Calculated properties

N12 predicts that orthorhombic Ca$_2$Pt$_2$Sn [Immm, No. 71] has a density of states within about 0.2 eV of the Fermi level of 0.525 states/eV per atom.

HSE06 predicts that the (110) surface of NbPdGa [I4mm] (12.3 Å film) has a work function of 4.26 eV.

N12 predicts that monoclinic SrZn$_2$F$_6$(010) surface [C2/m, No. 12] (8.0 Å thick film) (remark: doubtful: it includes the strain energy of another functional's geometry) has a surface energy of 0.38 J/m².

HSE06 predicts that hexagonal Co$_3$Ag(11-20) surface [P-6m2, No. 187] (7.7 Å thick film) (remark: doubtful: it includes the strain energy of another functional's geometry) has a surface energy of 0.98 J/m².

optB88-vdW gives a sheet of InBiS [C2/m] (5 layers) a hole mass (harmonic mean over directions) of 0.185 m_e.

PET-MAD-S 1.6 (machine-learned potential) predicts that Ta3NbAs2P2 [Cm] has a transverse speed of sound in a polycrystal of 3.130 km/s and an elastic Debye temperature of 405.4 K.

r²SCAN predicts that CdZn2SSe2 [I-4m2] has a calculated band gap of 1.61 eV.

PBEsol gives orthorhombic LaBiO$_3$(100) surface [Pnma, No. 62] (9.7 Å thick film) an ionization energy of 5.32 eV.

r2SCAN+D3(BJ) predicts that a Cd atom occupying a Ga lattice site (Cd$_\text{Ga}$) (site 3 of 8) in triclinic Ga$_8$Te$_4$Se$_3$S [P1, No. 1] (1-in-16 replacement) (remark: doubtful: the moment doesn't fit the electron count, so bands are partly filled on this k-mesh) has a calculated widest gap near the Fermi level of 0.459 eV and a calculated gap between filled and empty levels of 0.000 eV.

Stillinger-Weber (force field) predicts that monoclinic Zn$_3$Cd$_5$S$_8$ [Pm, No. 6] has a transverse speed of sound in a polycrystal of 2.754 km/s and an elastic Debye temperature of 322.1 K.

PBEsol gives orthorhombic Hf$_2$BC$_3$ [Imm2, No. 44] a volume of 9.3 Å³ per atom.

MS1 gives a Cu atom occupying an Ir lattice site (Cu$_\text{Ir}$) in tetragonal LaIrSiP [P4/nmm, No. 129] (1-in-8 replacement) a density of states within about 0.4 eV of the Fermi level of 0.370 states/eV per atom.

PBEsol gives Ru substituting for Ir (site 2 of 2) in Ti5Ir3 [P4/mmm] (1 in 12) a density of states within about 0.4 eV of the Fermi level of 0.704 states/eV per atom.

PBEsol gives cubic Sm$_3$YRh$_4$ [Im-3m, No. 229] a volume of 19.9 Å³ per atom.

LDA gives rhombohedral Sc$_4$IrCu$_2$Al(10-10) surface [R-3m, No. 166] (5.3 Å thick film) a density of states within about 0.2 eV of the Fermi level of 0.907 states/eV per atom.

r²SCAN predicts that a Sb atom occupying an As lattice site (Sb$_\text{As}$) (site 4 of 7) in monoclinic In$_8$PAs$_7$ [Cm, No. 8] (1-in-21 replacement) has a lattice constant a of 7.471 Å, a lattice constant b of 4.314 Å, a lattice constant c of 28.29 Å, a mean distance from the doped site to its 4 nearest neighbours of 2.779 Å and a change in volume per atom of 0.921 %.

OFR2 gives a Ru atom occupying a Mn lattice site (Ru$_\text{Mn}$) in cubic Mn$_3$Pt [Pm-3m, No. 221] (Ru doping level: 16.7%) (remark: doubtful: the cells may be in different spin or electronic states, so their differences needn't come from the stated change) a net spin moment of the cell of 4.267 μB.

WC gives Cr substituting for Mo (site 1 of 2) in δ-MoN [P63mc] (1 in 16) a density of states within about 0.4 eV of the Fermi level of 0.409 states/eV per atom.

PET-OMat-S (machine-learned potential) gives ThTlAuS3 [Cmcm] a shear modulus (Hill average) of 11.38 GPa, a Young's modulus (Hill average) of 29.64 GPa, a highest zone-centre vibration of the computed cell of 325.4 cm⁻¹, a Poisson's ratio (Hill average) of 0.302, a longitudinal speed of sound in a polycrystal of 2.338 km/s and a transverse speed of sound in a polycrystal of 1.245 km/s.

HSE06 predicts that an Au atom occupying a Si lattice site (Au$_\text{Si}$) in C40 MoSi$_2$ (1-in-18 replacement) has a calculated widest gap near the Fermi level of 0.211 eV and a calculated gap between filled and empty levels of 0.000 eV.

PBEsol+U gives half-Heusler LiZnAs(110) surface [F-43m, No. 216] (16.6 Å thick film) an ionization energy of 4.17 eV.

r²SCAN gives Ge substituting for C in Mn2ZnC [R-3m] (1 in 7) a substitution energy of 2.92 eV.

r²SCAN predicts that Ba3SrMg4Ag4 [Amm2] has a volume of 30.9 Å³ per atom.

r²SCAN gives VMoPt12Pd2 [I4/mmm] a formation energy of -0.26 eV per atom.